Computed values

When neutral Va$_{\mathrm{O}}$ (site 3 of 6) in triclinic HfTi$_{2}$O$_{6}$ (space group P1) (36 atoms per supercell) is calculated with DFT (r2SCAN), the maximum local spin moment is 0.498 μ_B.
When the (0 1 0) surface of orthorhombic ordered Rb$_{0.5}$Na$_{2.5}$As (space group Immm) (film thickness 8.9 Å) is calculated with TASK, the CBM depth below vacuum is 0.87 eV.
We ran DFT (PBEsol) on MgMn2F6 (space group R-3) and found that its incompressibility is 17 GPa.
We ran hybrid DFT (HSE06) on the (010) surface of CdHgZnSe3 (space group Cm) (6.3 Å film) and found that its specific surface energy is 0.29 J/m2.